{"formula": "spinel GeCu2O4", "sg": "I41/amd", "case": "Ga substituting for Ge, 1 in 4", "xc": "SOGGA", "remark": "doubtful", "net spin magnetisation per cell [μB]": 0.002, "highest spin moment of any atom [μB]": 0.464}
{"formula": "alpha-B", "case": "point defect Co_B (7-fold site), sublattice concentration 1/48", "xc": "r²SCAN", "calculated max. energy gap near EF [eV]": 1.028, "calculated energy of the lowest unoccupied state relative to the highest occupied state [eV]": 1.028, "observed": "undoped B (phase not stated): band gap 1.55 eV (298 K)"}
{"formula": "Ba₂Pd₃In", "sg": "R3̄m", "xc": "r²SCAN", "unit-cell edge length a [angstrom]": 6.094, "cell parameter along the c axis [angstrom]": 13.27}
{"formula": "rhombohedral Sb2Te3", "sg": "R-3m", "case": "Ni substituting for Sb, 1 in 14", "xc": "BEEF-vdW", "remark": "doubtful: the moment doesn't fit the electron count, so bands are partly filled on this k-mesh", "net spin magnetisation per cell [μB]": 1.312, "highest spin moment of any atom [μB]": 0.820}
{"formula": "H₂MnPCO₆", "sg": "C2/m", "case": "point defect Cd_Mn, sublattice concentration 1/4", "xc": "r2SCAN+rVV10", "net spin magnetisation per cell [μB]": 15, "highest spin moment of any atom [μB]": 4.444}
{"formula": "Ti₃Bi", "sg": "C2", "case": "neutral point defect Bi_Ti (14-fold site), simulation box of 32 atoms", "xc": "HISS", "mean density of states in a window of roughly ±0.4 eV centred on EF [states/eV per atom]": 0.522}
{"formula": "Sr5Au2Ga", "sg": "Fmmm", "xc": "HSE", "mean density of states in a window of roughly ±0.4 eV centred on EF [states/eV per atom]": 0.610}
{"formula": "Al6Ge5", "sg": "R-3c", "case": "Mg substituting for Al, 1 in 24", "xc": "r²SCAN", "unit-cell edge length a [angstrom]": 11.48, "cell parameter along the c axis [angstrom]": 11.72, "doped-site bond distance d_avg, averaged over the 5 nearest neighbours [angstrom]": 2.735, "relative change in volume per atom [%]": 0.524}
{"formula": "Sn₃PtS₆Se₂", "sg": "P3m1", "xc": "ωB97X", "calculated max. energy gap near EF [eV]": 5.508, "calculated energy of the lowest unoccupied state relative to the highest occupied state [eV]": 5.508}
{"formula": "Sr2MgZn", "sg": "R3m", "case": "Sn substituting for Mg, 1 in 7", "xc": "rev-vdW-DF2", "mean density of states in a window of roughly ±0.4 eV centred on EF [states/eV per atom]": 0.863}
{"formula": "YRhCd₄", "sg": "F4̄3m", "xc": "PET-OMat-S (machine-learned potential)", "average volume per atom [Å³ per atom]": 20.9}
{"formula": "LaNi₂SnP", "sg": "P4/nmm", "case": "(100) face, d_slab = 4.3 Å", "xc": "GGA-PBEsol", "surface energy [J m-2]": 1.14}
{"formula": "Ti2VO5", "sg": "C2/c", "case": "Hf substituting for Ti, 1 in 8", "xc": "HSE", "calculated max. energy gap near EF [eV]": 0.531, "calculated energy of the lowest unoccupied state relative to the highest occupied state [eV]": 0.531, "net spin magnetisation per cell [μB]": 12, "highest spin moment of any atom [μB]": 2.133}
{"formula": "CaAu₂In", "sg": "P6₃/mmc", "case": "(101̄0) face, d_slab = 12.2 Å", "xc": "r2SCAN+SOC", "mean density of states in a window of roughly ±0.2 eV centred on EF [states/eV per atom]": 0.468}
{"formula": "YHfNi", "sg": "P4/nmm", "case": "(100) face, d_slab = 13.3 Å", "xc": "HSE", "mean density of states in a window of roughly ±0.2 eV centred on EF [states/eV per atom]": 0.757}
{"formula": "MgNbPt₂", "sg": "P4/mmm", "case": "(110) face, d_slab = 10.1 Å", "xc": "WC", "mean density of states in a window of roughly ±0.2 eV centred on EF [states/eV per atom]": 0.619}
{"formula": "Ta₂Ti₆Si₅Ge₃", "sg": "Pm", "case": "point defect Nb_Ta (next to 3 Ge, 5 Si, 2 Ta and 2 Ti), sublattice concentration 1/4", "xc": "r2SCAN+SOC", "remark": "doubtful: it includes the strain energy of another functional's geometry", "substitution energy [eV]": -0.25}
{"formula": "Ta₇Cu₆", "sg": "R3̄m", "xc": "GGA-PBEsol", "mean density of states in a window of roughly ±0.4 eV centred on EF [states/eV per atom]": 0.769}
{"formula": "In5P4As", "sg": "C2/m", "case": "neutral O interstitial, 30-atom cell", "xc": "r²SCAN", "mean density of states in a window of roughly ±0.4 eV centred on EF [states/eV per atom]": 0.350}
{"formula": "CoNi₃Cu₂", "sg": "P3̄m1", "case": "(0001) face, d_slab = 18.2 Å", "xc": "HSE", "remark": "doubtful", "WF [eV]": 5.24}
{"formula": "Cd₅Se₃Te₂", "sg": "I4̄m2", "xc": "PET-OMat-S (machine-learned potential)", "average volume per atom [Å³ per atom]": 32.4}
{"formula": "ZrCu₄Zn", "sg": "F4̄3m", "case": "neutral point defect V_Zn, 24 atoms per supercell, pure elements as reference", "xc": "GGA-PBEsol", "defect formation energy [eV]": 2.06}
{"formula": "TaNbMoCr", "sg": "F4̄3m", "case": "(110) face, d_slab = 8.9 Å", "xc": "r²SCAN", "average nearest-neighbor distance [angstrom]": 2.643, "distance between the top and bottom atomic planes of the slab [angstrom]": 6.646, "shortest interatomic distance [angstrom]": 2.601}
{"formula": "V₃Mo₂Rh", "sg": "P4/mmm", "case": "(110) face, d_slab = 6.4 Å", "xc": "GGA-PBEsol", "surface energy [J m-2]": 2.87}
{"formula": "Nb₄MoNi", "sg": "P4/mmm", "xc": "SOGGA", "mean density of states in a window of roughly ±0.4 eV centred on EF [states/eV per atom]": 0.984}
{"formula": "kagome metal KV₃Sb₅", "case": "neutral point defect v_V, 27 atoms per supercell, pure elements as reference", "xc": "GGA-PBEsol", "defect formation energy [eV]": 1.31}
{"formula": "NiGaSn", "sg": "F4̄3m", "case": "neutral point defect Snᵢ, simulation box of 24 atoms", "xc": "GGA-PBEsol", "mean density of states in a window of roughly ±0.4 eV centred on EF [states/eV per atom]": 0.356}
{"formula": "NaHS", "sg": "Pmc2₁", "xc": "r²SCAN", "strong-absorption edge at α = 10 × 10⁴ cm⁻¹ [eV]": 5.676, "reflectance at 589 nm [%]": 6.708, "n(589 nm)": 1.699, "imaginary refractive index (589 nm)": 0.000, "n(193 nm)": 2.199, "imaginary refractive index (193 nm)": 0.609}
{"formula": "Sn₂GeSi", "sg": "P2₁/m", "case": "(001) face, 7.0 Å thick hydrogen-passivated film", "xc": "TASK", "electron affinity [eV]": 3.51}
{"formula": "In₃Al₄P₄Sb₃", "sg": "R3m", "case": "neutral point defect V_Al (site 2 of 4), 42 atoms per supercell, pure elements as reference", "xc": "GGA-PBEsol", "defect formation energy [eV]": 0.68}
{"formula": "Au₅Ag₄In₆", "sg": "Cm", "case": "point defect Zn_In (site 1 of 6), sublattice concentration 1/18", "xc": "GGA-PBEsol", "mean density of states in a window of roughly ±0.4 eV centred on EF [states/eV per atom]": 0.354}
{"formula": "Zr₂TiPt₂Ni", "sg": "P2₁/m", "xc": "GGA-PBEsol", "ρ [g cm⁻³]": 11.07, "average nearest-neighbor distance [angstrom]": 2.641, "unit-cell edge length a [angstrom]": 5.214, "unit cell dimension b [angstrom]": 4.219, "cell parameter along the c axis [angstrom]": 9.271, "cell angle beta (conventional cell) [degrees]": 93.03}